| Compound | Symmetry | System | Method | Net moment [μB/atom] |
|---|---|---|---|---|
| Zr11VO24 | Pmm2 | +2% biaxial strain in the (001) plane | HSEsol | 0.03 |
| monoclinic Na2CuGe2O6 | P21/c | - | DFT-PBE | 0.09 |